Simulation summary

compound, symmetry, case, functional, remark, result
PbNbP2O8, C2/m, on the lattice of BaNbP2O8, optB86b-vdW, "doubtful: a missing or small moment may come from starting with too little spin, or none", density of states within about 0.4 eV of the Fermi energy 0.434 states/eV per atom
hexagonal ZrPt6Si4, "P-6m2, #187", keeping the ZrNi6Si4 lattice, DFT (PBEsol), "doubtful: the average over energy may be far from the value at the Fermi level itself, and can even change the other way", density of states within about 0.4 eV of the Fermi energy 0.328 states/eV per atom
monoclinic Mg2LaYNi4Ga4, "C2/m, #12", -, HSE06 hybrid DFT, -, density of states within about 0.4 eV of the Fermi energy 0.438 states/eV per atom; MgLaNi2Ga2–MgYNi2Ga2 mixing energy (P-3m1 endmembers as reference) 4.289 meV per atom
trigonal LiPd2Ni9, "P-3m1, #164", -, DFT (PBEsol), -, density of states within about 0.4 eV of the Fermi energy 1.337 states/eV per atom; electron spin polarization in an energy window around E_F -55.88 %; Voigt–Reuss–Hill shear modulus 91.66 GPa; Hill Young's modulus E_H 237.5 GPa; elastic constant C11 349.9 GPa; elastic constant C12 134.0 GPa
cubic In4Bi3N, "P-43m, #215", -, DFT-LDA, -, density of states within about 0.4 eV of the Fermi energy 0.477 states/eV per atom
tetragonal CuNi2Si, "P4/mmm, #123", -, DFT (PBEsol), -, "density of states within about 0.4 eV of the Fermi energy 0.507 states/eV per atom; Voigt–Reuss–Hill shear modulus 93.26 GPa; Hill Young's modulus E_H 244.8 GPa; highest phonon frequency at q = 0 for the cell used in the calculation 331.0 1/cm; ν_VRH 0.312; speed of sound (longitudinal, polycrystalline) 6.492 km/s"
MnCu, P4/mmm, on the lattice of MnPd, MS-PBEl, -, density of states within about 0.4 eV of the Fermi energy 0.513 states/eV per atom; maximum local spin moment 4.055 μ_B
tetragonal IrO2, "P42/mnm, #136", -, r2SCAN+D3(BJ), -, "density of states within about 0.4 eV of the Fermi energy 0.461 states/eV per atom; free-carrier plasma energy averaged over all directions 3.930 eV; bare in-plane plasma frequency ω_p,ab 4.257 eV; c-axis Drude plasma frequency 3.178 eV; orientation-averaged ρλ product 11.98 10⁻¹⁶ Ω m²; product of resistivity and electron mean free path in the ab plane 10.63 10⁻¹⁶ Ω m²"